According to r²SCAN, the (110) surface of MoRuAl in I4mm (8.3 Å film) has a surface energy per unit area of 2.55 J/m2. At the WC level, the (100) surface of Cs2AuH5 in #107 (6.2 Å film) (remark: doubtful: it includes the strain energy of another functional's geometry) shows a surface energy per unit area of 0.13 J/m2. At the PET-OMat-S (machine-learned potential) level, the (10-10) surface of Zr2NiZn3 in #194 (4.4 Å film) shows a surface energy per unit area of 1.42 J/m2. According to PBEsol, the (001) surface of Ti3V in #63 (8.5 Å film) has a surface energy per unit area of 1.98 J/m2. According to HISS, the (001) surface of FeAlGe in #129 (5.5 Å film) (remark: doubtful: it includes the strain energy of another functional's geometry) has a surface energy per unit area of 1.57 J/m2. According to PET-MAD-S 1.6 (machine-learned potential), the (100) surface of Ru2AlP in Cmcm (4.6 Å film) has a surface energy per unit area of 2.32 J/m2. At the LDA level, the (110) surface of PbSn2S2Se in #36 (11.3 Å film) (remark: doubtful: it includes the strain energy of another functional's geometry) shows a surface energy per unit area of 0.24 J/m2. According to PBEsol, the (11-20) surface of Zr3NbN4 in #166 (4.8 Å film) has a surface energy per unit area of 2.85 J/m2. At the MACE-MPA-0 (machine-learned potential) level, the (100) surface of Ba8La in I4/mmm (12.6 Å film) shows a surface energy per unit area of 0.33 J/m2. At the PBEsol level, the (110) surface of MgNi2H3 in #64 (8.0 Å film) shows a surface energy per unit area of 1.17 J/m2. According to r2SCAN+D4, the (0001) surface of Mg3BN3 (magnesium boronitride) in #176 (4.5 Å film) has a surface energy per unit area of 0.90 J/m2. According to HSE06, the (010) surface of BaAgSbSe3 in #11 (12.7 Å film) (remark: doubtful: it includes the strain energy of another functional's geometry) has a surface energy per unit area of 0.37 J/m2. According to PBEsol, the (0001) surface of TaNi3 in P63/mmc (8.5 Å film) has a surface energy per unit area of 2.48 J/m2. At the PET-OMat-S (machine-learned potential) level, the (110) surface of Sc2IrAg in #225 (6.9 Å film) shows a surface energy per unit area of 1.17 J/m2. According to r2SCAN+D4, the (110) surface of B2 BeCu (9.4 Å film) (remark: doubtful: it includes the strain energy of another functional's geometry) has a surface energy per unit area of 2.18 J/m2. According to LDA, the (10-11) surface of Co5Ge3 in #193 (5.6 Å film) (remark: doubtful: it includes the strain energy of another functional's geometry) has a surface energy per unit area of 2.60 J/m2.